Relaxed structures from a DFT study of atomic Cl adsorbed on Ru/Si-terminated CsCl-type RuSi(110) precovered with 3.1 PF3 per nm²

They can include metastable forms and reference structures, such as a clean host or a free molecule. Learned potentials proposed many of the starting structures, and made any amorphous part.

A slab (ClF9P3Ru32Si32), relaxed in rev-vdW-DF2 with the first 32 atoms held:
77
Lattice="10.1525 0 0 -3.3842 9.5719 0 0 0 22.5" pbc="T T F"
Ru 0.846 1.196 6
Si 3.384 1.196 6
Ru 5.922 1.196 6
Si 8.46 1.196 6
Si 0 3.59 6
Ru 2.538 3.59 6
Si 5.076 3.59 6
Ru 7.614 3.59 6
Ru -0.846 5.982 6
Si 1.692 5.982 6
Ru 4.23 5.982 6
Si 6.768 5.982 6
Si -1.692 8.375 6
Ru 0.846 8.375 6
Si 3.384 8.375 6
Ru 5.922 8.375 6
Si 0 0 8.072
Ru 2.538 0 8.072
Si 5.076 0 8.072
Ru 7.614 0 8.072
Ru -0.846 2.393 8.072
Si 1.692 2.393 8.072
Ru 4.23 2.393 8.072
Si 6.768 2.393 8.072
Si -1.692 4.786 8.072
Ru 0.846 4.786 8.072
Si 3.384 4.786 8.072
Ru 5.922 4.786 8.072
Ru -2.538 7.179 8.072
Si 0 7.179 8.072
Ru 2.538 7.179 8.072
Si 5.076 7.179 8.072
Ru 0.823 1.223 10.138
Ru 5.862 1.24 10.146
Ru 7.668 3.541 10.128
Ru -0.852 5.978 10.081
Ru 4.164 6.023 10.135
Ru 0.884 8.354 10.142
Ru 5.933 8.367 10.082
Si 3.368 1.173 10.203
Si 8.448 1.174 10.155
Ru 2.597 3.548 10.152
Si 0.016 3.612 10.164
Si 5.089 3.613 10.175
Si 1.672 5.961 10.165
Si 6.769 5.978 10.171
Si -1.689 8.363 10.158
Si 3.396 8.394 10.163
Ru 0.834 4.783 12.114
Ru 5.924 4.795 12.096
Ru -2.534 7.178 12.101
Ru -0.921 9.536 12.144
Ru 4.237 9.566 12.098
Si 5.08 0.021 12.202
Si 1.698 2.381 12.232
Si 6.778 2.422 12.22
Si 3.394 4.806 12.222
Si 6.73 9.569 12.194
Ru -0.843 2.394 12.325
Si 8.443 4.803 12.266
Si 0.023 7.136 12.291
Ru 2.52 7.202 12.34
Si 5.109 7.187 12.263
Ru 4.23 2.383 12.375
Cl -0.852 8.172 14.311
P 9.296 2.376 14.543
P 4.301 2.437 14.598
P 2.625 7.176 14.555
F 8.681 1.13 15.291
F 5.665 2.153 15.343
F 0.507 2.449 15.338
F 8.536 3.502 15.344
F 3.983 6.845 15.289
F 3.395 1.467 15.442
F 3.933 3.776 15.353
F 1.708 6.174 15.355
F 2.285 8.489 15.362

A slab (ClF9P3Ru32Si32), relaxed in rev-vdW-DF2 with the first 32 atoms held:
77
Lattice="10.1525 0 0 -3.3842 9.5719 0 0 0 22.5" pbc="T T F"
Ru 0.846 1.196 6
Si 3.384 1.196 6
Ru 5.922 1.196 6
Si 8.46 1.196 6
Si 0 3.59 6
Ru 2.538 3.59 6
Si 5.076 3.59 6
Ru 7.614 3.59 6
Ru -0.846 5.982 6
Si 1.692 5.982 6
Ru 4.23 5.982 6
Si 6.768 5.982 6
Si -1.692 8.375 6
Ru 0.846 8.375 6
Si 3.384 8.375 6
Ru 5.922 8.375 6
Si 0 0 8.072
Ru 2.538 0 8.072
Si 5.076 0 8.072
Ru 7.614 0 8.072
Ru -0.846 2.393 8.072
Si 1.692 2.393 8.072
Ru 4.23 2.393 8.072
Si 6.768 2.393 8.072
Si -1.692 4.786 8.072
Ru 0.846 4.786 8.072
Si 3.384 4.786 8.072
Ru 5.922 4.786 8.072
Ru -2.538 7.179 8.072
Si 0 7.179 8.072
Ru 2.538 7.179 8.072
Si 5.076 7.179 8.072
Ru 0.899 1.16 10.128
Ru 5.89 1.219 10.107
Ru 7.566 3.63 10.125
Ru -0.785 5.938 10.147
Ru 4.279 5.943 10.126
Ru 0.794 8.405 10.121
Ru 5.918 8.379 10.082
Si 3.391 1.204 10.2
Si 8.45 1.194 10.165
Si -0.012 3.56 10.177
Ru 2.507 3.609 10.158
Si 5.071 3.58 10.201
Si 1.716 6.004 10.171
Si 6.78 6.003 10.16
Si -1.708 8.357 10.16
Si 3.386 8.39 10.162
Ru 7.614 0.009 12.116
Ru 9.292 2.366 12.097
Ru 2.562 7.205 12.088
Ru 7.606 7.183 12.094
Si 1.653 2.37 12.215
Ru 4.219 2.398 12.201
Si 8.45 4.743 12.204
Si 3.378 4.823 12.207
Si 0.039 7.186 12.191
Si 10.131 0.006 12.279
Si 6.789 2.374 12.279
Ru 5.94 4.804 12.317
Si 5.063 7.214 12.252
Ru -0.845 9.538 12.314
Si 1.731 9.564 12.26
Ru 0.85 4.785 12.366
Cl 4.164 2.427 14.588
P 0.786 4.841 14.583
P 5.949 5.025 14.564
P -0.876 9.323 14.562
F 6.721 6.292 15.103
F -1.605 8.02 15.079
F -0.571 5.225 15.293
F 1.717 5.854 15.346
F 1.097 3.553 15.423
F 4.631 5.276 15.383
F 0.449 9.108 15.382
F 1.758 0.761 15.499
F 6.656 3.968 15.486

A slab (ClF9P3Ru32Si32), relaxed in rev-vdW-DF2 with the first 32 atoms held:
77
Lattice="10.1525 0 0 -3.3842 9.5719 0 0 0 22.5" pbc="T T F"
Ru 0.846 1.196 6
Si 3.384 1.196 6
Ru 5.922 1.196 6
Si 8.46 1.196 6
Si 0 3.59 6
Ru 2.538 3.59 6
Si 5.076 3.59 6
Ru 7.614 3.59 6
Ru -0.846 5.982 6
Si 1.692 5.982 6
Ru 4.23 5.982 6
Si 6.768 5.982 6
Si -1.692 8.375 6
Ru 0.846 8.375 6
Si 3.384 8.375 6
Ru 5.922 8.375 6
Si 0 0 8.072
Ru 2.538 0 8.072
Si 5.076 0 8.072
Ru 7.614 0 8.072
Ru -0.846 2.393 8.072
Si 1.692 2.393 8.072
Ru 4.23 2.393 8.072
Si 6.768 2.393 8.072
Si -1.692 4.786 8.072
Ru 0.846 4.786 8.072
Si 3.384 4.786 8.072
Ru 5.922 4.786 8.072
Ru -2.538 7.179 8.072
Si 0 7.179 8.072
Ru 2.538 7.179 8.072
Si 5.076 7.179 8.072
Ru 0.84 1.199 10.084
Ru 5.853 1.24 10.133
Ru 2.555 3.587 10.143
Ru 7.619 3.585 10.084
Ru -0.854 5.997 10.142
Ru 4.178 6.022 10.144
Ru 0.9 8.339 10.143
Ru 5.986 8.324 10.134
Si 3.362 1.182 10.164
Si 8.46 1.195 10.156
Si -0.009 3.576 10.191
Si 5.088 3.611 10.165
Si 1.685 5.972 10.208
Si 6.763 5.956 10.164
Si -1.676 8.393 10.165
Si 3.399 8.396 10.173
Ru 2.531 0 12.108
Ru 7.631 0.023 12.08
Ru 9.284 2.362 12.116
Ru 5.924 4.78 12.108
Si 5.087 0.012 12.21
Si 1.663 2.356 12.197
Si 8.435 4.746 12.197
Ru 0.825 4.755 12.198
Si 3.386 4.792 12.222
Si 0.005 7.183 12.222
Si 5.084 7.193 12.21
Si 10.142 0.006 12.296
Ru 4.198 2.413 12.329
Si 6.778 2.385 12.296
Ru -2.507 7.154 12.329
Ru 2.543 7.188 12.353
P 4.23 2.352 14.55
P 7.574 7.16 14.549
Cl 0.657 4.535 14.578
P 2.662 7.35 14.592
F 3.513 8.548 15.166
F 5.206 1.352 15.282
F 2.923 1.974 15.337
F 4.625 3.649 15.348
F 7.62 5.798 15.333
F 6.317 7.774 15.281
F 3.319 6.207 15.446
F 1.369 7.593 15.45
F -1.473 7.937 15.353

A slab (ClF9P3Ru32Si32), relaxed in rev-vdW-DF2 with the first 32 atoms held:
77
Lattice="10.1525 0 0 -3.3842 9.5719 0 0 0 22.5" pbc="T T F"
Ru 0.846 1.196 6
Si 3.384 1.196 6
Ru 5.922 1.196 6
Si 8.46 1.196 6
Si 0 3.59 6
Ru 2.538 3.59 6
Si 5.076 3.59 6
Ru 7.614 3.59 6
Ru -0.846 5.982 6
Si 1.692 5.982 6
Ru 4.23 5.982 6
Si 6.768 5.982 6
Si -1.692 8.375 6
Ru 0.846 8.375 6
Si 3.384 8.375 6
Ru 5.922 8.375 6
Si 0 0 8.072
Ru 2.538 0 8.072
Si 5.076 0 8.072
Ru 7.614 0 8.072
Ru -0.846 2.393 8.072
Si 1.692 2.393 8.072
Ru 4.23 2.393 8.072
Si 6.768 2.393 8.072
Si -1.692 4.786 8.072
Ru 0.846 4.786 8.072
Si 3.384 4.786 8.072
Ru 5.922 4.786 8.072
Ru -2.538 7.179 8.072
Si 0 7.179 8.072
Ru 2.538 7.179 8.072
Si 5.076 7.179 8.072
Ru 0.846 1.199 10.092
Ru 5.859 1.246 10.112
Si 8.459 1.204 10.146
Ru 7.621 3.592 10.09
Ru 4.21 5.99 10.105
Ru 5.98 8.329 10.121
Ru 0.869 8.362 10.124
Si 3.37 1.169 10.165
Si -0.012 3.572 10.181
Ru 2.533 3.596 10.18
Si 5.086 3.604 10.16
Ru -0.84 5.98 10.173
Si 1.716 6.01 10.207
Si 6.751 5.956 10.157
Si -1.677 8.393 10.161
Si 3.384 8.384 10.164
Ru 7.62 0.045 12.051
Ru 9.305 2.382 12.12
Ru 5.917 4.761 12.108
Ru -0.845 9.544 12.117
Si 1.679 2.35 12.198
Si 3.386 4.803 12.231
Si 8.439 4.758 12.208
Si -0.012 7.16 12.207
Ru 2.625 7.193 12.178
Si 5.09 7.187 12.195
Si 10.142 0.024 12.259
Ru 4.229 2.385 12.341
Si 6.797 2.385 12.262
Ru 0.84 4.793 12.343
Ru 7.59 7.168 12.32
Si 5.09 0.026 12.359
Cl 2.094 8.453 14.365
P 0.752 4.621 14.547
P 7.449 7.245 14.53
P 4.315 2.422 14.552
F 1.11 3.241 15.236
F 6.484 8.29 15.219
F 5.676 2.112 15.289
F 3.981 3.755 15.334
F -0.622 4.834 15.3
F 6.941 5.972 15.31
F 3.401 1.44 15.378
F -1.425 7.567 15.393
F 1.636 5.548 15.46

A slab (ClF9P3Ru32Si32), relaxed in rev-vdW-DF2 with the first 32 atoms held:
77
Lattice="10.1525 0 0 -3.3842 9.5719 0 0 0 22.5" pbc="T T F"
Ru 0.846 1.196 6
Si 3.384 1.196 6
Ru 5.922 1.196 6
Si 8.46 1.196 6
Si 0 3.59 6
Ru 2.538 3.59 6
Si 5.076 3.59 6
Ru 7.614 3.59 6
Ru -0.846 5.982 6
Si 1.692 5.982 6
Ru 4.23 5.982 6
Si 6.768 5.982 6
Si -1.692 8.375 6
Ru 0.846 8.375 6
Si 3.384 8.375 6
Ru 5.922 8.375 6
Si 0 0 8.072
Ru 2.538 0 8.072
Si 5.076 0 8.072
Ru 7.614 0 8.072
Ru -0.846 2.393 8.072
Si 1.692 2.393 8.072
Ru 4.23 2.393 8.072
Si 6.768 2.393 8.072
Si -1.692 4.786 8.072
Ru 0.846 4.786 8.072
Si 3.384 4.786 8.072
Ru 5.922 4.786 8.072
Ru -2.538 7.179 8.072
Si 0 7.179 8.072
Ru 2.538 7.179 8.072
Si 5.076 7.179 8.072
Ru 0.852 1.194 10.085
Ru 5.992 1.153 10.134
Ru 2.474 3.641 10.134
Ru 7.56 3.626 10.143
Ru 4.283 5.943 10.144
Ru -0.838 5.968 10.142
Ru 0.842 8.38 10.084
Ru 5.906 8.378 10.143
Si 3.385 1.198 10.156
Si 8.483 1.211 10.164
Si -0.016 3.572 10.165
Si 5.062 3.569 10.173
Si 1.698 6.008 10.163
Si 6.776 5.993 10.209
Si -1.683 8.389 10.191
Si 3.373 8.354 10.165
Ru 2.562 0.031 12.116
Ru -0.84 2.393 12.108
Ru 4.213 2.37 12.08
Ru 2.537 7.185 12.107
Si 0.029 0.037 12.198
Si 6.758 2.381 12.21
Si 3.376 4.772 12.209
Si 8.455 4.781 12.222
Ru -2.517 7.21 12.199
Si 0.026 7.219 12.196
Si 5.075 7.173 12.222
Si 5.067 0.008 12.296
Si 1.702 2.386 12.296
Ru 0.815 4.812 12.329
Ru 4.262 9.552 12.329
Ru 5.917 4.777 12.352
P 7.613 0.036 14.549
P 0.888 4.808 14.549
P 5.797 4.614 14.591
Cl -2.335 7.417 14.579
F 4.941 3.419 15.163
F 8.925 0.389 15.339
F 6.653 1.051 15.284
F 2.136 4.175 15.281
F 0.867 6.172 15.329
F 3.811 8.316 15.343
F -0.23 4.051 15.356
F 5.141 5.759 15.445
F 7.087 4.367 15.452

A slab (F9P3Ru32Si32), relaxed in rev-vdW-DF2 with the first 32 atoms held:
76
Lattice="10.1525 0 0 -3.3842 9.5719 0 0 0 22.5" pbc="T T F"
Ru 0.846 1.196 6
Si 3.384 1.196 6
Ru 5.922 1.196 6
Si 8.46 1.196 6
Si 0 3.59 6
Ru 2.538 3.59 6
Si 5.076 3.59 6
Ru 7.614 3.59 6
Ru -0.846 5.982 6
Si 1.692 5.982 6
Ru 4.23 5.982 6
Si 6.768 5.982 6
Si -1.692 8.375 6
Ru 0.846 8.375 6
Si 3.384 8.375 6
Ru 5.922 8.375 6
Si 0 0 8.072
Ru 2.538 0 8.072
Si 5.076 0 8.072
Ru 7.614 0 8.072
Ru -0.846 2.393 8.072
Si 1.692 2.393 8.072
Ru 4.23 2.393 8.072
Si 6.768 2.393 8.072
Si -1.692 4.786 8.072
Ru 0.846 4.786 8.072
Si 3.384 4.786 8.072
Ru 5.922 4.786 8.072
Ru -2.538 7.179 8.072
Si 0 7.179 8.072
Ru 2.538 7.179 8.072
Si 5.076 7.179 8.072
Ru 0.845 1.199 10.1
Ru 5.859 1.24 10.127
Ru 7.617 3.589 10.1
Ru 4.226 5.984 10.102
Ru 5.985 8.33 10.127
Ru 0.848 8.372 10.102
Si 3.369 1.175 10.164
Si 8.46 1.195 10.157
Si -0.016 3.567 10.178
Ru 2.529 3.596 10.172
Si 5.088 3.611 10.164
Ru -0.837 5.977 10.171
Si 1.711 6.009 10.177
Si 6.753 5.96 10.164
Si -1.676 8.394 10.164
Si 3.386 8.378 10.159
Ru 7.616 0.002 12.072
Ru 9.296 2.379 12.126
Ru 5.919 4.783 12.12
Ru 2.552 7.2 12.128
Ru -0.847 9.567 12.121
Si 10.128 0.01 12.25
Si 1.677 2.373 12.208
Si 6.786 2.373 12.249
Si 3.388 4.808 12.218
Si 8.447 4.766 12.208
Si 0.019 7.189 12.218
Ru 4.219 2.399 12.318
Ru 0.844 4.784 12.336
Ru -2.53 7.171 12.318
Si 5.064 7.205 12.259
Si 1.721 9.57 12.26
P 4.346 2.317 14.527
P 0.806 4.729 14.537
P 7.5 7.261 14.527
F 5.663 1.801 15.23
F 6.569 8.328 15.229
F 3.333 1.408 15.324
F 1.348 3.459 15.308
F -0.57 4.817 15.311
F 6.981 6.001 15.32
F 4.192 3.643 15.371
F 1.585 5.826 15.359
F -1.355 7.559 15.375
